{"compound": "bond-breaking attack of water aided by F⁻ on the Si–Si bond of the Si model cluster Si(SiH3)F2-SiH3 in aqueous solution", "system": "plus 3 explicit H2O, etchant conc. 1 M, proceeding associatively", "method": "ωB97M-V/SMD//B3LYP-D4", "remark": "this method missed its lab check; in ωB97M-V/SMD it lies below a neighboring minimum, so is no barrier from that side", "Gibbs energy of the third transition state relative to the separated reactants (H transfer, 25 °C) [kJ/mol]": 40.0}